Simulation summary

Within rVV10, a neutral sulfur antisite on the selenium site (SSe) (site 2 of 5) in TaSn2SSe5 in P3m1 (pure-element reservoirs, 36-atom supercell) is found to have an E_form of -0.4 eV.
A strontium-for-vanadium substitution (Sr(V)) in L12 VPd3 (1 of 8 replaced) was studied in DFT-PBEsol, where its substitution energy equals -0.3 eV.
The (001) surface of Ti5Ru6Sb in Immm (19.6 Å film) was studied in DFT-PBEsol, where its electronic density of states near the Fermi level (within about 0.2 eV) equals 0.524 states/eV per atom.
Within hybrid DFT (HSE06), a tin-for-indium substitution (SnIn) in Ag4InBi in F-43m (1 of 4 replaced) is found to have a computed energy separation between the highest filled and lowest empty states of 0.000 eV.
Within hybrid DFT (HSE06), Al2B4AsP3Sb2 in Cm is found to have a mean P NN distance of 2.011 Å and a mean As NN distance of 2.206 Å.
Within r²SCAN+rVV10, Ac4CoCl5 in Immm is found to have a formation energy from the elements of -1.9 eV atom⁻¹.
ZrCuAl2 in P4/mmm was studied in optB88-vdW, where its electronic density of states near the Fermi level (within about 0.4 eV) equals 0.412 states/eV per atom.
A neutral gallium antisite on the iridium site (GaIr) (site 2 of 3) in Y2Ir4GaGe3 in P-4m2 (30-atom simulation cell) was studied in DFT (r2SCAN), where its average outward breathing displacement of the defect's nearest neighbours equals 0.074 Å and its maximum host-atom displacement equals 0.093 Å.